Computed values

formula & space group & case & method & typical distance from Ti to the nearest Ti [Å] & typical distance from Ti to the nearest Sc [Å] & typical distance from Ti to the nearest Al [Å] & typical distance from Sc to the nearest Sc [Å] & typical distance from Sc to the nearest Al [Å] & typical distance from Al to the nearest Al [Å] \\
\hline
cubic ScAl₃ & Pm3̄m & Ti randomly substituted for Sc, c = 12.0/100 per lattice site, or 48% relative to Sc sites only & PBEsol & 4.00 & 3.99 & 2.79 & 3.98 & 2.83 & 2.80 \\